First-principles data

Calculations on CaCdSn2 (space group Amm2, No. 38) with PBEsol yield an a-axis length of 4.331 Å, a lattice parameter b of 4.557 Å, a c of 11.06 Å, a density of 5.933 g/cm3 and a ⟨d_NN⟩ of 3.013 Å.
With r2SCAN, we obtain for MgHgZn2S4 (space group P3m1) (P3m1 order with 20% unlike pairs) an a-axis length of 3.931 Å, a c of 13.05 Å, a density of 4.600 g/cm3 and a ⟨d_NN⟩ of 2.386 Å.
With PBE, we obtain for CoFe2O4 (space group Fd-3m) (-3% biaxial strain in the (001) plane, other dimensions held) a net magnetic moment μ of 0.71 μB per atom. As measured, unstrained CoFe2O4 (inverse spinel, Fd-3m) has a saturation moment per atom of 0.529 μB (extrapolated to 0 K).
Calculations on ZrMo3Fe3Si6 (space group Cmm2) with AM05 (remark: not the ground state) yield an electronic density of states near the Fermi level (within about 0.4 eV) of 0.692 states/eV per atom, a spin polarization near the Fermi level of -15.44 % and a maximum atom-resolved spin moment of 1.961 Bohr magnetons.
With MACE-MPA-0+D3(BJ) (machine-learned potential), we obtain for S2Se2SnTi (space group P3m1, No. 156) a volume per atom of 22.3 Å3/atom.
With r2SCAN, we obtain for CdMg3O4 (space group Pm-3m, No. 221) a volume per atom of 10.6 Å3/atom.
With PBE+D3, we obtain for SnGeS2Te2 (space group Pm) (at 1.5 GPa) a volume per atom of 25.1 Å3/atom.
Calculations on Ge2O10Si3 (space group C2, No. 5) with PBE (remark: doubtful: it relaxed to a cell whose proportions differ from the given one's by over 8%) yield a calculated bandgap energy of 4.42 eV.
With PET-OMat-S (machine-learned potential), we obtain for Bi2S3Sb (space group P-3m1, No. 164) a softest optical mode frequency at q = 0 (negative if unstable) of 26.16 cm⁻¹.
Calculations on FeSbO4 (space group I41md) with PBE+U yield an a-axis length of 6.637 Å and a c of 6.250 Å.
With PBEsol, we obtain for HfNNbO3 (space group P21, No. 4) (remark: doubtful) an average electron effective mass of 2.05 m_e.
Calculations on O4SiSn (space group Cmmm, No. 65) with PBE yield an E_f of -1.85 eV/atom.
Calculations on lithium hexachloroniobate (LiNbCl6) (space group R-3, No. 148) with PBEsol yield an average electron effective mass of 1.45 m_e.
Calculations on HfN4Zr3 (space group P4/mmm, No. 123) (+2.4% biaxial strain in the (001) plane) with LDA yield an electronic DOS g(E_F) of 0.326 states/eV per atom.
Calculations on Ga2Hg2Mn (space group Fmmm, No. 69) (-3.6% biaxial strain in the (001) plane, other dimensions held) with PBE (remark: not the ground state) yield a net magnetic moment μ of 0.20 μB per atom.
With MS2, we obtain for HfZr2Nb2N5 (space group I4mm) (at 5 GPa) a calculated bandgap energy of 0.00 eV.